Computed values

formula, symmetry, case, functional, remark, result
Ga12O19Sr magnetoplumbite, -, "O monovacancy (V_O), Wyck. 6h, x/a = 0.82, y/b = 0.64, z/c = 0.25", HSE, "further charges may be stable; By its imaginary polar vibration the perfect crystal would distort at 0 K, and these numbers are for the undistorted form", transition level ε(+2/+1) measured from the VBM 2.43 eV; transition level ε(+2/+1) measured down from the CBM 1.55 eV; transition level ε(+1/0) measured from the VBM 2.92 eV; transition level ε(+1/0) measured down from the CBM 1.07 eV
C6H2PO2F5, P2_1, "F monovacancy (V_F), site at 0.21 0.46 0.24, multiplicity 2, Wyckoff letter a", HSE, -, transition level ε(0/−1) measured from the VBM 3.14 eV; transition level ε(0/−1) measured down from the CBM 1.90 eV
ordered CuGaSe1.5S0.5, C2, Cu monovacancy (V_Cu), HSE, -, transition level ε(0/−1) measured from the VBM 0.05 eV; transition level ε(0/−1) measured down from the CBM 1.49 eV
CdMoO6Te, P-42_1m, Te-on-Cd antisite (Te_Cd), HSE, -, transition level ε(+4/+2) measured from the VBM 1.55 eV; transition level ε(+4/+2) measured down from the CBM 2.77 eV
ordered In1.75Ga0.25O3, C2/c, "N-for-O substitution (N_O), Wyckoff site 8f, x = 0.1, y = 0.13, z = 0.74", HSE, -, transition level ε(+3/+2) measured from the VBM 1.25 eV; transition level ε(+3/+2) measured down from the CBM 1.41 eV; transition level ε(0/−1) measured from the VBM 1.81 eV; transition level ε(0/−1) measured down from the CBM 0.85 eV
Br2FLa2N, Ibam, F monovacancy (V_F), DD-RSH-CAM, -, transition level ε(+1/0) measured from the VBM 2.81 eV; transition level ε(+1/0) measured down from the CBM 1.75 eV; transition level ε(0/−1) measured from the VBM 3.80 eV; transition level ε(0/−1) measured down from the CBM 0.75 eV
CuAlTeS, Cc, substitutional Ho impurity at the Cu site, r2SCAN with HSE06 band edges, 4f levels left out, transition level ε(+2/+1) measured from the VBM 1.16 eV; transition level ε(+2/+1) measured down from the CBM 1.33 eV; transition level ε(+1/0) measured from the VBM 1.43 eV; transition level ε(+1/0) measured down from the CBM 1.05 eV; transition level ε(0/−2) measured from the VBM 2.30 eV; transition level ε(0/−2) measured down from the CBM 0.18 eV
Rb3PdH5, P4/mbm, "Ca on Rb's site, site 4h at 0.18 0.68 0.5", DD-RSH-CAM, further charges may be stable, transition level ε(+1/0) measured from the VBM 4.32 eV; transition level ε(+1/0) measured down from the CBM 1.05 eV; transition level ε(0/−1) measured from the VBM 4.65 eV; transition level ε(0/−1) measured down from the CBM 0.71 eV
w-BN, P6_3mc, P-for-N substitution (P_N), r2SCAN with HSE06 band edges, -, transition level ε(+1/0) measured from the VBM 0.64 eV; transition level ε(+1/0) measured down from the CBM 5.89 eV
Ag2GaS4Y, P1, "Ga monovacancy (V_Ga), site at 0.43 0.55 0.52, multiplicity 1, Wyckoff letter a", HSE, -, transition level ε(−1/−3) measured from the VBM 0.99 eV; transition level ε(−1/−3) measured down from the CBM 0.77 eV
wurtzite InAs, P63mc, interstitial In, DD-RSH-CAM, further charges may be stable, transition level ε(+2/+1) measured from the VBM 0.02 eV; transition level ε(+2/+1) measured down from the CBM 0.54 eV; transition level ε(+1/0) measured from the VBM 0.56 eV; transition level ε(+1/0) measured down from the CBM 0.00 eV
Ga2O4Sr, P2_1/c, "La-for-Sr substitution (La_Sr), 4e site (0.46, 0.74, 0.15)", HSE, -, transition level ε(+1/0) measured from the VBM 4.88 eV; transition level ε(+1/0) measured down from the CBM 0.05 eV
monoclinic HfO2, P21/c, N on O's site next to Ti on Hf's site, HSE, -, transition level ε(+3/+2) measured from the VBM 1.72 eV; transition level ε(+3/+2) measured down from the CBM 3.97 eV; transition level ε(+2/−1) measured from the VBM 1.90 eV; transition level ε(+2/−1) measured down from the CBM 3.78 eV; transition level ε(−1/−2) measured from the VBM 4.25 eV; transition level ε(−1/−2) measured down from the CBM 1.44 eV
sinoite (N2OSi2), -, Co-for-Si substitution (Co_Si), HSE, -, transition level ε(+1/0) measured from the VBM 0.00 eV; transition level ε(+1/0) measured down from the CBM 6.58 eV; transition level ε(0/−1) measured from the VBM 1.28 eV; transition level ε(0/−1) measured down from the CBM 5.30 eV; transition level ε(−1/−2) measured from the VBM 3.49 eV; transition level ε(−1/−2) measured down from the CBM 3.10 eV
GeMgTe2, R-3m, H interstitial (H_i), HSE, -, transition level ε(+1/−1) measured from the VBM 0.31 eV; transition level ε(+1/−1) measured down from the CBM 0.32 eV
Pr2(HPO3)3·H2O, P2_1/c, native Pr interstitial (Pr_i), HSE, 4f levels left out, transition level ε(0/−1) measured from the VBM 5.16 eV; transition level ε(0/−1) measured down from the CBM 2.27 eV; transition level ε(−1/−2) measured from the VBM 5.71 eV; transition level ε(−1/−2) measured down from the CBM 1.71 eV; transition level ε(−2/−3) measured from the VBM 5.74 eV; transition level ε(−2/−3) measured down from the CBM 1.69 eV
B3Ca4LaO10, Cm, "O monovacancy (V_O), site at 0.17 0 0.08, multiplicity 2, Wyckoff letter a", HSE, -, transition level ε(−1/−2) measured from the VBM 5.88 eV; transition level ε(−1/−2) measured down from the CBM 0.18 eV
Cu2HfTe2S, C2/m, "Tm on Cu's site, site 4i at 0.05 0 0.14", r2SCAN with HSE06 band edges, 4f levels left out, transition level ε(+2/+1) measured from the VBM 0.29 eV; transition level ε(+2/+1) measured down from the CBM 0.11 eV; transition level ε(+1/0) measured from the VBM 0.38 eV; transition level ε(+1/0) measured down from the CBM 0.03 eV
As4Cu6S9, P1, native As interstitial (As_i), HSE, -, transition level ε(0/−1) measured from the VBM 0.04 eV; transition level ε(0/−1) measured down from the CBM 1.07 eV
Al4BaS7, Pmn2_1, "Si-for-Al substitution (Si_Al), 4b (0.12, 0.67, 0.4)", r2SCAN with HSE06 band edges, -, transition level ε(+1/0) measured from the VBM 2.97 eV; transition level ε(+1/0) measured down from the CBM 1.18 eV
AlSe3Si, P-31m, N-for-Se substitution (N_Se), r2SCAN+rVV10 with HSE06 band edges, -, transition level ε(+1/0) measured from the VBM 0.57 eV; transition level ε(+1/0) measured down from the CBM 1.94 eV; transition level ε(0/−1) measured from the VBM 0.78 eV; transition level ε(0/−1) measured down from the CBM 1.73 eV
pseudocubic P4Si3, P-43m, As-for-Si substitution (As_Si), r2SCAN with HSE06 band edges, further charges may be stable, transition level ε(+1/0) measured from the VBM 0.97 eV; transition level ε(+1/0) measured down from the CBM 0.04 eV
beta-OPb, -, Tl-for-Pb substitution (Tl_Pb), r2SCAN+rVV10 with HSE06 band edges, -, transition level ε(0/−1) measured from the VBM 0.94 eV; transition level ε(0/−1) measured down from the CBM 2.02 eV
AsGa, -, Ga-Be pair (Ga_As–Be_Ga), r²SCAN, at or just beyond a band edge in HSE06, transition level ε(−2/−3) measured from the VBM 1.22 eV